Q: What does PBEsol give for a neutral Ge vacancy (site 1 of 2) in Ti8Si5Ge3 (P2/m) (32-atom cell, from the pure elements)?
A: The E_form is 2.2 eV.

Q: What does r2SCAN+D3(BJ) give for a neutral arsenic-site vacancy (V_As) (site 5 of 5) in Ga6PAs5 (P3m1, no. 156) (36-atom supercell, elemental reference states) (remark: doubtful: it includes the strain energy of another functional's geometry)?
A: The E_form is 3.8 eV.